Calculated properties

With r2SCAN, we obtain for P in the symmetric tilt Σ3(111)/[1-10] GB of fcc Ir (one solute atom per 0.77 nm²) (remark: only its sign was checked against measurements) a Rice-Wang change in work of separation per solute atom, solute at its most stable site on either fracture surface (negative if embrittling) of -3.39 eV and a change in work of separation per unit area (solute at its most stable site on either fracture surface) of -0.71 J/m^2.
Calculations on gaseous Al(CH3CH(CH2)CH3)2(CH3) with PBE0-D3(BJ) yield a shortest center-to-ligand Al-C bond length of 1.960 Å, a d_max(Al-C), central Al to ligand C of 1.969 Å, an intrinsic atomic orbital (IAO) charge on the central Al of 1.12 e and a Bader partial charge on the central aluminum atom of 2.29 e.
With scalar-relativistic CCSD(T), we obtain for an isolated neutral Ar–Lu atom pair (lowest electronic state found, relative to the separate atoms) (remark: not checked against measurements) an interatomic potential energy U(r) at r = 0.45 Å of 2416.3 eV, an interatomic potential energy U(r) at r = 0.5 Å of 1723.6 eV, an interatomic potential energy U(r) at r = 0.6 Å of 937.7 eV, an interatomic potential energy U(r) at r = 0.7 Å of 553.9 eV, an interatomic potential energy U(r) at r = 0.8 Å of 341.6 eV and an interatomic potential energy U(r) at r = 0.9 Å of 214.9 eV.
Calculations on Zr on Sc's site in cubic Sc2O3 [Ia-3] (in its lowest form at each charge) with r2SCAN (remark: not checked against measurements) yield a lowest diagonal component of the elastic dipole tensor in its principal axes, for charge state +1 and a Fermi level at the valence band edge (positive if it swells the crystal) of 2.0 eV, an intermediate principal value of the elastic dipole tensor (positive = expansive) for charge state +1, Fermi level at the VBM of 2.3 eV and a highest elastic dipole principal value for the defect with charge +1, Fermi level at the top of the valence band (expansion positive) of 2.5 eV.
Calculations on an isolated pair of neutral Ar and Os atoms (lowest electronic state found, spin-unrestricted) with scalar-relativistic Hartree-Fock (remark: unlike r2SCAN's) yield a number of excess majority-spin electrons at a distance of 1.6 Å of 4 and a number of excess majority-spin electrons at a distance of 1.8 Å of 4.
With PBEsol, we obtain for Ce-doped polar orthorhombic Hf0.5Zr0.5O2 (Pca2₁) with Ce on 12.5% of cation sites ((001) film at 0% biaxial strain, one quasi-random Hf14Zr14Ce4O64 cell) (remark: not checked against measurements) a calculated electronic band gap (counting any defect levels) of 2.02 eV.
With HSE06 on r2SCAN geometries, we obtain for an O atom (neighbours In at 2.11 Å (which has 4 O), In at 2.19 Å (6 O), In at 2.22 Å (6 O), In at 2.35 Å (6 O); 2.61 Å from the defect) at an O vacancy (charge +1; the missing O was bonded to 2 In and 1 Ga; nearest metals Ga at 1.7 Å, In at 2.2 Å, In at 2.4 Å, Ga at 3.2 Å and Zn at 3.4 Å) in amorphous mixed oxide of indium, gallium and zinc in the atomic proportions 3:1:2 (remark: not checked against measurements; a learned potential made the glass; it may ionize in a larger cell; this form is never the stable one in HSE06) a Fermi contact coupling A_iso of ¹⁷O of -84.0 MHz, a ¹⁷O hyperfine principal value (smallest in magnitude) of -66.0 MHz, an intermediate-magnitude ¹⁷O A-tensor principal component of -67.0 MHz and a largest-magnitude ¹⁷O A-tensor principal component of -118 MHz.
Calculations on the cleavage of the Si–Si bond in the Si cluster model Si(SiH3)2(OH)-SiH3 by aqueous HF2⁻ (1 further explicit water, etchant at 1 mol/L, associative path) with DLPNO-CCSD(T)/CBS//B3LYP-D4 plus ωB97M-V/SMD solvation (remark: this method missed its lab check; with so few waters the separated reactants lie too high, so the etchant seems too reactive) yield a relative Gibbs energy of the pre-reactive complex (25 °C, separated reactants as zero) of 16.8 kJ/mol, a Gibbs free energy change at 25 °C from the separated reactants to transition state 1 (Si-F bond-forming step) of 59.0 kJ/mol, a free energy of intermediate 1 (adduct) at 25 °C with respect to the separated reactants of 40.1 kJ/mol, a relative Gibbs energy ΔG of INT2 (bond cleaved, incoming group bound to the central atom, 25 °C, separated reactants as zero) of 66.0 kJ/mol and a free energy of the product complex with respect to the isolated reactants at 25 °C of -89.5 kJ/mol.
With r2SCAN, we obtain for an O atom (bonded to 2 In and 1 Ga at 1.83 to 2.21 Å) in amorphous In-Ga-Zn oxide (In:Ga:Zn = 2:1:2) (defect-free, quenched sample 3) (remark: such values missed their lab check; a learned potential made the glass) a C_Q (e²qQ/h) of ¹⁷O of 4.47 MHz and a η_Q of 0.81.
Calculations on a vacancy of O in α-quartz SiO2 [P3221] (charge -1, spin 1/2, about C1 symmetry) with HSE06 (remark: a lower, rearranged state exists) yield a total spin-up minus spin-down population of the O atoms of 0.31 electrons and a total spin-up minus spin-down population of the Si atoms of 0.69 electrons.
Calculations on the removal of one surface atom as GaF3(g) on F-substituted, OH-terminated amorphous InGaZnO4 (rearranged, 5.2 OH nm⁻² replaced) (1.16 nm² cell) with rev-vdW-DF2//r2SCAN+rVV10 (remark: not checked against measurements; an upper bound; one patch of a glass that a learned potential made) yield a removal energy at the easiest site found, with any ligands taken from the surface of 5.04 eV.
Calculations on a Zn atom (bonded to 4 O; 3.02 Å from the defect) at interstitial H (charge -1; as H on metal; nearest metals Zn at 1.7 Å, Zn at 1.7 Å, Ga at 2.8 Å, Zn at 3.0 Å and In at 3.1 Å) in amorphous mixed oxide of indium, gallium and zinc in the atomic proportions 5:1:6 with HSE06 on r2SCAN geometries (remark: such values missed their lab check; a learned potential made the glass; usually not the lowest form at this charge) yield a nuclear quadrupole coupling constant C_Q of ⁶⁷Zn of 34.8 MHz.